KLiMgTe2 (#156) by r²SCAN -> elastic shear modulus 15 GPa, E 37 GPa
ReTa3 (#225) by r²SCAN -> total magnetic moment per atom 0.00 μB/atom
Sr2Pd2Sb (C2/c), (101) surface by r²SCAN -> surface energy σ 0.68 J/m²
Co12O35Sr18 (#1) by HSE06 -> theoretical band-gap energy 2.08 eV
RbS2Sb (#2) by r²SCAN+rVV10 -> bulk modulus B 22 GPa
Li2Se3Sn(0 1 0) surface (#9) by HSE06, as a correction to r²SCAN+rVV10 (remark: a learned potential puts a cut that couldn't be used 0.06 J/m² lower) -> ionization energy of the lowest-energy surface (HSE06) 6.12 eV, electron affinity χ calculated with HSE06 3.80 eV
GeMgP2 (#122) by r²SCAN -> clamped-ion permittivity ε∞ computed with the r2SCAN functional 8.39
O4PdPr2 (#64) by r²SCANh -> formation energy per atom -2.77 eV per atom
BaBi2Ta2O9 (Cmc21) by r²SCAN -> formation energy per atom -2.58 eV per atom
AgAsRb2S4 (#70) by r²SCAN -> theoretical band-gap energy 1.80 eV
Fe2Ge2La (#139) by PBEsol -> crystal density 7.89 g/cc, energy relative to competing phases -9 meV atom⁻¹, density of states at the Fermi level 0.71 per eV per atom
Heusler Co2MnSb (#225) by r²SCAN -> E_form of the lowest-energy stoichiometric antisite pair 1.80 eV